DFT results

We ran r2SCAN+rVV10//rev-vdW-DF2 on the reaction Al(Me-amd)(CH3)2* → Al(Me-amd)(CH3)* + CH3* on Ru(0001) (Me-amd: N,N'-dimethylacetamidinate) (remark: the same calculation in rev-vdW-DF2 missed its lab check; a bond is so stretched that an adsorbate may be little more than its pieces) and found that its activation energy from the adsorbed reactant is 0.15 eV.
When the dissociation of adsorbed CH3CCHC(CH2)O into adsorbed CH2CCHC(CH2)O and H on Mo(110) is calculated with RPBE//rev-vdW-DF2, the activation energy from the adsorbed reactant is 0.56 eV.